First-principles data

* Zr2TiSe6 (P-31m), sheet, 1 layer: HSE06+D3 E_vac − E_CBM 5.09 eV
* CsNaPo (P4/nmm, #129), (100) surface plane, slab thickness = 5.4 Å: GGA-PBEsol E_vac − E_CBM 1.53 eV
* HgPb2S3 (C2/m, #12), (100) surface plane, slab thickness = 12.0 Å: LDA E_vac − E_CBM 3.81 eV
* Bi2CaO4 (C2/m, #12), (001) surface plane, slab thickness = 6.1 Å: LDA E_vac − E_CBM 3.60 eV